[r2SCAN on HSE06 geometries] monoclinic ZrO2 [#14], substitutional gallium impurity at the zirconium site paired with a substitutional chlorine impurity at the oxygen site (Ga_Zr–Cl_O), defect charge +1, S = 1/2, O position (3 × Zr, d_avg = 2.09 Å), ~C1 point symmetry (remark: this charge is never the stable one): combined contribution of all chlorine atoms to the net spin magnetisation = 0.02 electrons, combined contribution of all gallium atoms to the net spin magnetisation = 0.00 electrons, combined contribution of all oxygen atoms to the net spin magnetisation = 1.02 electrons, combined contribution of all zirconium atoms to the net spin magnetisation = -0.03 electrons